Computed values

| Formula | Functional | Result |
|---|---|---|
| the gas-phase protolysis MoH2Cp2 + (CH3)3CNH2 → MoH((CH3)3CNH)Cp2 + H2 | ωB97X-D3(BJ) | Mo-N distance (new bond in the first product) 2.04 Å; Mo-N Mayer bond order (new bond in the first product) 0.89; Hirshfeld charge on the Mo in the first product 0.48 e; H-H distance (new bond in the second product) 0.76 Å; H-H Mayer bond order (new bond in the second product) 1.00 |
| gas-phase reaction Mo(N(CH₃)₂)4 + N₂H₄ → Mo(N(CH₃)₂)3(NH₂NH) + HN(CH₃)₂ | ωB97X-D3(BJ) | Mo-N distance (reacting bond in the first reactant) 1.93 Å; Mo-N Mayer bond order (reacting bond in the first reactant) 0.96; Hirshfeld charge on the Mo in the first reactant 0.64 e; H-N distance (reacting bond in the second reactant) 1.02 Å; H-N Mayer bond order (reacting bond in the second reactant) 0.99 |